Computed values

crystal	space group	case	method	remark	specific surface energy [J/m^2]	experimental value
(001) tetragonal ScW2Mo surface	P4/nmm	-	r²SCAN	-	0.81	-
(311) cubic HgIr2Se4 surface	Fd-3m	-	r²SCAN	-	0.82	-
(11-20) trigonal CaPbBi2Te5 surface	P3m1	-	r²SCAN	-	0.25	-
(001) bcc Ag surface	-	-	r²SCAN	-	1.06	Ag (Fm-3m): mean surface energy 1.14 J/m²
(10-12) hexagonal CsTbS2 surface	P6_3/mmc	-	r2SCAN+rVV10	-	0.63	-
CsLaO2	R-3m	(10-14) surface	r2SCAN+rVV10	-	0.54	-
(01-18) rhombohedral Sc5Zr2Ta3Os10 surface	R3m	-	r²SCAN	-	3.00	-
(110) cubic Ca3MgS4 surface	Pm-3m	-	r2SCAN+rVV10	-	0.85	-
orthorhombic CaSc7V7O28(SO4)	I222	(100) surface	r²SCAN	-	0.81	-
(101) orthorhombic NaNbS6 surface	Cmcm	-	r²SCAN	perhaps lowered by a distortion	0.01	-
(0001) trigonal NaHf6TaC6Bi2 surface	P-3m1	-	r²SCAN	-	0.15	-
LaSi2	P6/mmm	(11-20) surface	r²SCAN	-	0.72	-
Zr3O3N2	P-1	(101) surface	r²SCAN	-	1.06	-
(0001) hexagonal NaY2Al7C7 surface	P6_3/mmc	-	r²SCAN	-	0.74	-
WMo2Fe3Ge3	P3m1	(0001) surface, no spin	r²SCAN	may be polar	2.53	-
(041) orthorhombic Pt5Si3 surface	Pbam	-	r²SCAN	-	1.12	-
(211) cubic SnSiI8 surface	P2_13	-	r2SCAN+rVV10	-	0.12	-
(20-23) hexagonal Sc2Co3Al surface	P6_3/mmc	-	r²SCAN	-	1.95	-
(0001) trigonal Zr16Al4C13S7 surface	P3m1	-	r²SCAN	-	0.04	-
(010) beta-Sr2SiO4 surface	-	-	r²SCAN	-	0.95	-
(010) monoclinic V5S8 surface	C2/m	-	r²SCAN	-	0.67	-
SnSi2O6	C2/c	(11-1) surface	r²SCAN	perhaps lowered by a distortion	1.68	-
(110) monoclinic MgCdSi2P4 surface	Pc	-	r2SCAN+rVV10	may be polar	0.99	-
(01-17) trigonal Nb2RePtB5 surface	P-3m1	-	r²SCAN	-	1.75	-
KLi2SbTe4	I-42m	(103) surface	r2SCAN+rVV10	may be polar	0.34	-
GaAlGe2Se2	R3m	(10-11) surface	r2SCAN+rVV10	-	0.82	-
Zr6Ru6OsAl	R-3	(10-10) surface	r²SCAN	-	2.49	-
(20-1) monoclinic La4Mg7Ge6 surface	C2/m	-	r²SCAN	-	0.91	-
(112) tetragonal Lu4Pd3 surface	I4/mmm	-	r2SCAN+rVV10	-	1.43	-
(11-20) hexagonal Ta2Co3Ga surface	P6_3/mmc	-	r²SCAN	-	2.56	-
(010) triclinic Hg10GeTcSe4S8 surface	P1	-	r2SCAN+rVV10	may be polar	0.24	-
(11-24) hexagonal BaPt2Sn surface	P6_3/mmc	-	r²SCAN	-	0.86	-